First-principles data

At the r2SCAN level, NaOsF₆ [#225] shows an average on-site plus induced spin moment μs per Os of 3 μB. According to r2SCAN+U, NaEuHgSb [#216] has an average on-site plus induced spin moment μs per Eu of 6.98 μB. According to r2SCAN, Ba₂LaIrO₆ [#84] has an average on-site plus induced spin moment μs per Ir of 2 μB. According to r2SCAN+U, Fe2BP3O12 [P63/m] has an average on-site plus induced spin moment μs per Fe of 5 μB. At the r2SCAN level, CsMnP [#129] shows an average on-site plus induced spin moment μs per Mn of 4.53 μB. According to r2SCAN, HoNi₄Au [#216] has an average on-site plus induced spin moment μs per Ni of 0.34 μB. At the r2SCAN+U+rVV10 level, CuTcBr₆ [#12] shows an average on-site plus induced spin moment μs per Cu of 0.90 μB and an average on-site plus induced spin moment μs per Tc of 2.9 μB. According to r2SCAN, K₂Na₄Co₂O₅ [#136] has an average on-site plus induced spin moment μs per Co of 2.87 μB. At the r2SCAN level, FeRuP [P4/nmm] shows an average on-site plus induced spin moment μs per Fe of 2.97 μB. According to r2SCAN+U+rVV10, MnIn₃Br₅ [#140] has an average on-site plus induced spin moment μs per Mn of 5 μB. According to r2SCAN+U, A-site-ordered perovskite YMn₃Al₄O₁₂ has an average on-site plus induced spin moment μs per Mn of 4 μB. According to r2SCAN, Nb₆FeAs₂ [#189] (remark: With all its spins parallel, the crystal lies 15 meV per spin above this order in r2SCAN, which is far less than in the model. So its spins don't follow the model, and none of these values can be relied on) has an average on-site plus induced spin moment μs per Fe of 0.60 μB. At the r2SCAN+U level, NiTiWO₆ [#163] shows an average on-site plus induced spin moment μs per Ni of 2 μB. According to r2SCAN, Ba₂PrRuO₆ [#12] has an average on-site plus induced spin moment μs per Ru of 2.91 μB. At the r2SCAN+U level, β-CoSO₄ shows an average on-site plus induced spin moment μs per Co of 3 μB. At the r2SCAN level, LaY₂Pt [#62] shows an average on-site plus induced spin moment μs per La of 0.30 μB and an average on-site plus induced spin moment μs per Y of 0.25 μB.